When Al8Te2Se3S3 [Cm] is calculated with rev-vdW-DF2, the effective mass of electrons is 0.45 m0.